Calculated properties

At the PBEsol on HSE06 geometries level, the Pd_Al defect in corundum (aluminum(III) oxide) (charge 0, spin 1/2, about C1 symmetry, nucleus: O with 3 Al at 1.82 to 1.96 Å and 1 Pd at 2.14 Å, 2.14 Å from the atom with the most spin) shows a ¹⁷O Fermi contact term of -67.7 MHz, an anisotropic ¹⁷O hyperfine coupling constant b (A∥ = a + 2b) of -26.0 MHz, a ¹⁷O quadrupole coupling constant of 2.18 MHz and a spin density integrated over the atom's Voronoi cell of 0.156 electrons.